DFT results

- LiSr2TcH6 in P-3m1, #164: r2SCAN shifted to the HSE06 gap onset of direct absorption at 1 per μm 3.06 eV, calculated onset above band gap 0.28 eV, onset of direct absorption at 10 per μm 3.26 eV, direct absorption at 589 nm 0.00 per μm, efficiency of an ideal solar cell 0.5 μm thick by direct absorption 3.7 %
- GdYbV2O8 in I-4m2, #119: r²SCAN electron density of states mass 28 m_e, effective density of conduction states at 300 K 3.7e+21 per cm³, distance to the next conduction band of its spin 2.32 eV, hole mass 28 m_e, hole density of states mass 19 m_e, effective density of valence states at 300 K 2.1e+21 per cm³
- C38H32O4Si4 in P-1, #2: r2SCAN+rVV10 formation energy -0.23 eV per atom
- Ba3Yb2O5Cl2 in I4/mmm, #139: r²SCAN density 6.39 g/cm³
- MnPdPtIn in I-4m2, #119: r²SCAN largest spin moment within a sphere 4.20 μB
- NbCoAuZn in P4mm, #99: r²SCAN states at the Fermi level 0.40 per eV per atom
- ordered RaSe0.25S0.75 in Cmmm, #65: r2SCAN+rVV10 electrons per atom (filled shells, Se 4p) 5.5, band centre from the valence band top (filled shells, Se 4p) -0.57 eV, electrons per atom (filled shells, S 3p) 5.5, band centre from the valence band top (filled shells, S 3p) -0.69 eV
- La6AgIn2 in P-62m, #189: r²SCAN states at the Fermi level 1.02 per eV per atom
- BaZr2O5 in C2/m, #12: r²SCAN bulk modulus 126 GPa
- C16H10N2OS in P-1, #2: HSE calculated least direct gap 2.49 eV, calculated band gap with spin-orbit coupling 2.49 eV
- CsTlPaBr6 in P-31c: r2SCAN+rVV10 shifted to the HSE06 gap onset of direct absorption at 1 per μm 4.48 eV, calculated onset above band gap 1.29 eV, onset of direct absorption at 10 per μm 5.65 eV, direct absorption at 589 nm 0.00 per μm, efficiency of an ideal solar cell 0.5 μm thick by direct absorption 0.1 %
- NaCaGeO3(OH) in P21, #4: r2SCAN shifted to the HSE06 gap refractive index at 589 nm (at 31° from a) 1.65, refractive index at 589 nm (along b) 1.65, refractive index at 589 nm (at 57° from c) 1.70
- Sr2Ag3Sn in Cm, #8: r²SCAN interband ε2 (3 eV) 6.6, interband ε2 (5 eV) 4.0
- Ba3U2PuS9 in C2/m, #12: r2SCAN+rVV10 calculated band gap 0.00 eV
- NbFe4Al3 in P4/mmm: r²SCAN plasma frequency 3.66 eV, rms Fermi velocity 3.23 ×10⁵ m/s, resistivity times mean free path 12.8 ×10⁻¹⁶ Ω m², lowest plasma frequency 1.77 eV, highest plasma frequency 4.30 eV, resistivity times mean free path along best axis 9.52 ×10⁻¹⁶ Ω m²
- NaPdBr5 in C2/c, #15: r2SCAN+rVV10 calculated least direct gap 0.09 eV
- Ce2PrTbN4 in P2/m: HSE (remark: 4f levels left out) calculated band gap 0.00 eV
- In5Sn4Bi in P4/mmm, #123: r²SCAN resistivity times mean free path along worst axis 11.3 ×10⁻¹⁶ Ω m²
- Cs3RbAg2F9 in P-3m1: r²SCAN electron mass (in the ab plane) 4.8 m_e
- NbRhIrZn in I-4m2, #119: r²SCAN states at the Fermi level per eV per atom of its element (Nb 4d) 0.47, states at the Fermi level per eV per atom of its element (Rh 4d) 0.29, states at the Fermi level per eV per atom of its element (Ir 5d) 0.25, states at the Fermi level per eV per atom of its element (Zn 3d) 0.010
- NaAg2Cd4 in I4/mmm: r²SCAN permittivity at 633 nm (ε1) -19, permittivity at 633 nm (ε2) 12
- ZrPd14Ag in P4/mmm, #123: r²SCAN interband ε2 (3 eV) 13, interband ε2 (5 eV) 5.7
- CaPdCuAs2 in I-4m2, #119: r²SCAN field gradient Vzz (Ca) -0.40 ×10²¹ V/m², field gradient's asymmetry (Ca) 0.00, quadrupole coupling size (Ca) 0.394 MHz, highest NQR line (Ca) 0.084 MHz, field gradient Vzz (Cu) -0.05 ×10²¹ V/m², field gradient's asymmetry (Cu) 0.00
- Nd3Cu4Ge4 in Immm, #71: r²SCAN interband ε2 (3 eV) 18, interband ε2 (5 eV) 9.3